Calculated properties

TaSe2 (space group #64), sheet, 1 layer
functional: TM
calculated bandgap energy: 0.0 eV
observed: bulk TaSe2 (2H, P63/mmc): band gap 0 eV (a metal, no gap)

hcp Ti, Cd_{Ti} defect, 1 in 36
functional: PBEsol
DOS near E_F (about ±0.4 eV): 1.270 states/eV per atom